Simulation summary

| Compound | Space group | System | Method | Remark | Result |
|---|---|---|---|---|---|
| ordered SnSe0.75S1.25 | Cm | - | PBE+D3(BJ) | doubtful | direction-averaged hole mass mh (harmonic mean) 0.888 m0 |
| ordered In0.6Al0.4P | Imm2 | - | PET-MAD-S 1.6 (machine-learned potential) | - | G_Hill 36.33 GPa; Hill-averaged Young's modulus 92.84 GPa; ν_VRH 0.278; Vickers hardness predicted by an empirical model 5.486 GPa; longitudinal wave velocity of the polycrystalline aggregate 5.495 km s⁻¹; aggregate shear-wave velocity VS 3.048 km s⁻¹ |
| Nb3S4(0001) surface | P6_3/m | 6.7 Å thick film | SevenNet-0 (machine-learned potential) | - | surface energy σ 0.77 J/m² |
| WMoS2Te2 | Cm | - | rVV10 | - | theoretical energy band gap 0.65 eV |
| KRbSn2O3 | R-3m | - | GGA-PBEsol | doubtful | static relative permittivity 12.4 |
| InGa2AlP4 | R3m | neutral Al-on-Ga antisite defect (Al_Ga) (site 3 of 4), cell size N_atoms = 48 | LDA | - | theoretical max. energy gap near EF 0.895 eV; theoretical electronic gap between occupied and empty levels 0.895 eV |
| ZrSc5VTe2 | Amm2 | - | GGA-PBE | - | D(E) averaged from about 0.4 eV below to about 0.4 eV above EF 0.777 states/eV per atom |
| Ba2SrHf3O9 | Cmmm | - | r²SCAN | - | atomic volume 14.2 Å³/atom |